| Formula | System | Theory | Remark | Computed host bandgap before doping [eV] |
|---|---|---|---|---|
| MgZnO2 in space group Pmc2₁ doped to 2.6×10²¹ cm⁻³ with Nb on the Zn sublattice (12.5% of sites) | long-range-ordered alloy, q = 0 dopant with periodic images, r2SCAN lattice of the undoped host, site point group m, no SOC | r2SCAN | not checked against measurements | 2.657 |
| Mg-doped AlP (F-43m, 3.8×10²⁰ cm⁻³, 1.56% of Al sites substituted) | non-SOC calculation, ordered array of neutral impurities, host at its undoped r2SCAN lattice constants | LAK on r²SCAN geometries | not checked against measurements | 2.399 |
| cerium-doped α-Ga2O3, R-3c, with Ce substituting for 1.56% of the Ga atoms (6.5×10²⁰ /cm³) | non-SOC calculation, ordered array of neutral impurities, host at its undoped r2SCAN lattice constants | r2SCAN | not checked against measurements | 3.513 |
| Mn-doped Si3Ge (P-4m2, 2.08% of Si sites substituted, 7.5×10²⁰ cm⁻³) | ordered alloy, neutral dopant supercell, mm2 site bonded to 2 Si and 2 Ge, cell not relaxed after doping (undoped r2SCAN lattice), no spin-orbit | r2SCAN | not checked against measurements | 0.553 |